Computed values

Q: What does PBEsol give for Co2PtNiSi4 (space group Pm) (+2% biaxial strain in the (010) plane)?
A: The longest Si bond length in the first coordination shell is 2.688 angstrom and the lattice strain perpendicular to the (010) planes is -3.294 %.

Task: estimate the PBE result for a 2D sheet of InS (-0.8% uniaxial strain in its plane, at right angles to a shortest lattice vector).
Answer: average nearest-neighbor distance 2.541 angstrom, vertical height h between the lowest and highest atoms 5.192 angstrom, distance from sulfur to the closest atom in its first coordination shell 2.541 angstrom, longest S bond length in the first coordination shell 2.545 angstrom and in-plane transverse strain 0.235 %

Task: estimate the PBE result for WSe3 (space group Pm-3m).
Answer: cell volume per atom 30 Å^3/atom

Task: estimate the PBEsol result for VSnO4 (space group Cmmm) (+3.6% shear strain between [100] and [001]).
Answer: near-Fermi-level density of states (DOS, window half-width ≈ 0.2 eV) 0.320 states/eV per atom, spin polarization near the Fermi level 100 %, largest single-site spin moment (m_max) 1.001 μ_B, energy relative to the unstrained structure 6.122 meV/atom and τ_shear 4.946 GPa

Task: estimate the SevenNet-l3i5+D3(BJ) (machine-learned potential) result for defect chalcopyrite CdGa2Se4 (+2% biaxial strain in the (110) plane, other dimensions held).
Answer: energy relative to the unstrained structure 5.402 meV/atom and mean in-plane stress (negative in compression) 1.623 GPa

Task: estimate the r2SCAN+rVV10 result for MnZrO2Br2 (space group Pmm2) (remark: doubtful: it includes the strain energy of another functional's geometry).
Answer: E_form -2.5 eV/atom

Task: estimate the PBE result for LaCuOTe (space group P4/nmm) (+2.25% shear strain between [110] and [001]).
Answer: directionally averaged hole effective mass (harmonic mean) 0.456 m₀, energy relative to the unstrained structure -0.032 meV/atom and τ_shear 0.160 GPa

Task: estimate the PBE+U result for Gd2Fe12Co3Al2 (space group R-3m).
Answer: net magnetization 0.8 μ_B/atom

Q: What does PBE give for B2 IrAl (space group Pm-3m) (remark: without LO-TO splitting)?
A: The highest optical phonon frequency at Γ is 279 cm^-1.

Q: What does GFN1-xTB (tight binding) give for Ti2CN (space group Cm)?
A: The cell volume per atom is 10 Å^3/atom.

Task: estimate the PET-MAD-S 1.6+D3(BJ) (machine-learned potential) result for NaYF4 (space group R-3m).
Answer: bulk elastic modulus 60 GPa

Task: estimate the PBE result for InGa3Al2N6 (space group P3m1) (+0.75% biaxial strain in the (0001) plane).
Answer: lattice strain perpendicular to the (0001) planes -0.370 %